Simulation summary

| crystal | space group | case | functional | remark | result |
|---|---|---|---|---|---|
| Pt7Mn4 | No. 2 | - | PBEsol | not the ground state; doubtful: the average over energy may be far from the value at the Fermi level itself, and can even change the other way | density of states within about 0.4 eV of the Fermi level 0.893 states/eV per atom |
| Ba2PbScTi2O9 | No. 164 | - | r²SCAN | - | density of states within about 0.4 eV of the Fermi level 0.553 states/eV per atom |
| CrRh2Pb | I4/mmm | +2% biaxial strain in the (001) plane | r²SCAN | - | density of states within about 0.4 eV of the Fermi level 0.619 states/eV per atom; largest spin moment on one atom 3.451 μB; energy relative to the unstrained cell 6.791 meV/atom; mean in-plane stress, positive in tension 3.287 GPa |
| AuAgPd6In4 | No. 156 | - | HSE06 | - | density of states within about 0.4 eV of the Fermi level 0.288 states/eV per atom |
| ScMnS3 | No. 62 | - | MS1 | - | density of states within about 0.4 eV of the Fermi level 0.163 states/eV per atom; spin polarisation near the Fermi level 99.39 %; largest spin moment on one atom 3.803 μB |
| W3ZrS6Te2 | Imm2 | -2% uniaxial strain along [001] | rVV10 | - | density of states within about 0.4 eV of the Fermi level 0.456 states/eV per atom; energy relative to the unstrained cell 4.142 meV/atom; uniaxial stress, positive in tension -3.037 GPa |
| VMo2TaS8 | No. 156 | - | HSE06 | - | density of states within about 0.4 eV of the Fermi level 0.143 states/eV per atom; spin polarisation near the Fermi level 7.89 %; largest spin moment on one atom 1.169 μB |
| YSc2Hf3N6 | C2/m | +3% biaxial strain in the (010) plane | r²SCAN | - | density of states within about 0.4 eV of the Fermi level 0.249 states/eV per atom; energy relative to the unstrained cell 32.39 meV/atom; mean in-plane stress, positive in tension 14.10 GPa |
| Ir2Pd2CoNi3Si4 | No. 42 | +1.5% [010]/[100] shear strain | HSE06 | - | density of states within about 0.4 eV of the Fermi level 0.318 states/eV per atom; energy relative to the unstrained cell 0.934 meV/atom; shear stress 1.650 GPa |
| Ti8SnGeN4O2 | No. 44 | - | BEEF-vdW | - | density of states within about 0.4 eV of the Fermi level 0.530 states/eV per atom |
| In3AlP2Bi2 | No. 1 | - | PBEsol+D3(BJ) | - | density of states within about 0.4 eV of the Fermi level 0.108 states/eV per atom |
| Tc3Si2Te6 | No. 163 | at the lattice parameters of Mn3Si2Te6 | PBEsol | doubtful: a missing or small moment may come from starting with too little spin, or none | density of states within about 0.4 eV of the Fermi level 0.815 states/eV per atom |